Calculated properties

When MgO₆TaTi₂ [R3, #146] (ε_biax = +0.8% in the (0001) plane) is calculated with DFT-r2SCAN, the mean atomic volume is 10.7 Å^3/atom.